First-principles data

r2SCAN+rVV10 gives MoCoPd3P5 (No. 11) a ΔH_f of -0.47 eV per atom.
r2SCAN meta-GGA gives TaAu2 (No. 129) a mean atomic volume of 17.6 Å^3/atom.
r2SCAN meta-GGA predicts that Fe2Co3Sn (No. 129) has a bulk elastic modulus of 188 GPa.
r2SCAN meta-GGA gives ZnAl2SiO6 (No. 39) a calculated minimum direct band gap of 4.86 eV.